DFT results

formula  space group  method  result
Sn$_2$Ru$_2$La$_2$C  C2/m  r²SCAN  elastic constant (C46) 2.1 GPa
MgCaGeO$_4$  Pnma  r²SCAN  elastic constant (C11) 153 GPa; elastic constant (C12) 69.6 GPa; elastic constant (C13) 62.8 GPa; elastic constant (C22) 168 GPa; elastic constant (C23) 69.2 GPa; elastic constant (C33) 232 GPa